| crystal | symmetry | case | theory | remark | result |
|---|---|---|---|---|---|
| GeSiO$_4$ | Cmmm, orthorhombic | - | PBEsol on HSE06 bands with spin–orbit coupling | - | orientation-averaged electron mobility at 300 K 350.5 cm²/Vs; μ$_n$ (∥ strain plane, avg., 300 K) 312.4 cm²/Vs; out-of-plane electron mobility at 300 K under in-plane strain 426.7 cm²/Vs |
| titanium tungsten indium carbide (TiWInC) | P$\bar{6}$m2, hexagonal | - | BLYP | - | formation energy per atom -0.30 eV per atom |
| indium aluminum arsenide (In$_2$AlAs$_3$) | Imm2, orthorhombic | - | PET-OMAD-S (machine-learned potential) | - | V/N 26.3 Å3/atom |
| Ba$_4$Se$_2$BrCl$_3$ | Cm, monoclinic | - | r²SCAN | doubtful | harmonic average of the effective mass of holes over crystal directions 5.026 mₑ |
| Ru-Ni-Zn-Ga compound RuNiZnGa | F$\bar{4}$3m, cubic | - | vdW-DF2 | - | V/N 14.2 Å3/atom |
| rubidium sodium niobium selenide (Rb$_2$NaNbSe$_4$) | I$\bar{4}$2m, tetragonal | - | MS1 | - | V/N 33.5 Å3/atom |
| Na$_4$Sn$_2$Se$_3$STe$_2$ | P1, triclinic | - | r²SCAN | - | θ$_D$ from the mean sound velocity 134.2 K |
| Si$_2$S$_3$O | C2, monoclinic | - | HSE12s | - | computed min. direct gap 4.590 eV |
| magnesium silver tin sulfide (MgAg$_2$SnS$_4$) | P$\bar{4}$2m, tetragonal | (001) in-plane biaxial strain of -2% | DSH | - | computed energy band gap 2.27 eV |
| W3MoRh2 | Fmm2 | - | BEEF-vdW | - | formation energy per atom 0.19 eV per atom |
| Ba2LaTaO6 | R-3 | +2.4% uniaxial strain along [1-100] | r²SCAN | doubtful: the cells may differ in a second way, such as a distortion that only some of them made, so their differences needn't come from the stated change | minimum optical phonon frequency ω$_{min}$ at the Γ point (imaginary modes negative) 70.29 cm-1 |
| cesium lanthanum selenide (CsLaSe$_2$) | R$\bar{3}$m, rhombohedral | - | r²SCAN-L | - | formation energy per atom -2.01 eV per atom |
| strontium magnesium oxide (SrMg$_2$O$_3$) | Immm, orthorhombic | - | HSE06+BSE | - | n(589 nm) with excitonic effects 1.948 |
| Rh2CdHg3 | Cmmm | +1.5% uniaxial strain along [010] | vdW-DF-cx | - | mean density of states in a window of roughly ±0.2 eV centred on E$_F$ 0.390 states/eV per atom |
| Rb2LaBiTe3S | Pm | - | PBEsol | - | K$_0$ 28 GPa |
| zinc-blende beryllium selenide | F$\bar{4}$3m, cubic | (001) in-plane biaxial strain of -0.5% | r²SCAN+rVV10 | - | ΔE vs. the undeformed cell 0.422 meV atom⁻¹; mean biaxial stress (tension positive) -0.740 GPa |
| Sc$_4$In$_2$CN | P$\bar{3}$m1, trigonal | - | PBEsol | - | formation energy per atom -0.94 eV per atom |
| Hf$_5$C$_2$Ge$_2$Sn | R3m, rhombohedral | - | PBEsol | - | formation energy per atom -0.07 eV per atom |
| C54 titanium disilicide | - | (010) in-plane biaxial strain of +2% | r²SCAN | - | total EPC strength λ 0.321; conduction-electron mean free path at 300 K 10.63 nm |
| CdSiAsN | I212121 | - | PBEsol+D3(BJ) | - | mean density of states in a window of roughly ±0.4 eV centred on E$_F$ 0.087 states/eV per atom |
| Li2Cu | I4/mmm | - | r²SCAN | - | mean density of states in a window of roughly ±0.2 eV centred on E$_F$ 0.354 states/eV per atom; avg. Fermi velocity v$_F$ 7.503 10⁵ m/s; direction-averaged Drude plasma frequency 7.424 eV; ω$_p$ (basal plane) 7.901 eV; unscreened plasma frequency along c 6.363 eV; mean ρ$_0$ × λ over crystal directions 8.465 10⁻¹⁶ Ω m² |
| BaTiP$_2$S$_8$ | P$\bar{3}$, trigonal | +4.5% biaxial strain parallel to (0001), zero out-of-plane strain | PBEsol | doubtful | ⟨ε$_∞$⟩ 10.38; static refractive index n(0) averaged over directions 3.221 |
| MoGeSi | I4mm, tetragonal | - | HISS | - | minimum optical phonon frequency ω$_{min}$ at the Γ point (imaginary modes negative) 205.8 cm-1 |
| MgB$_2$SiO$_6$ | R$\bar{3}$, rhombohedral | - | r²SCAN | - | effective mass of electrons 1.25 mₑ |